transition-state theory on rev-vdW-DF2//r2SCAN+rVV10 (no better than guessing on published processes) run on bare Mo(110) versus 4H-SiC(0001), with one H on each top Si atom, initial uptake of MoOCl4 with no inhibitor, under 10 Pa of precursor (remark: this method missed its lab check on sticking probabilities; first steps on ideal surfaces, not a film's selectivity; the limits are for a further step that takes 1 s or no time; this approach missed its lab check on selectivity; uptake on Mo(110) may be too high) finished: lower limit of log10 of the uptake rate on Mo(110) over that on H-terminated SiC (400 °C) = 14.0, lower limit of log10 of the uptake rate on Mo(110) over that on H-terminated SiC (550 °C) = 12.3, upper limit of log10 of the uptake rate on Mo(110) over that on H-terminated SiC (400 °C) = 16.0, upper limit of log10 of the uptake rate on Mo(110) over that on H-terminated SiC (550 °C) = 16.2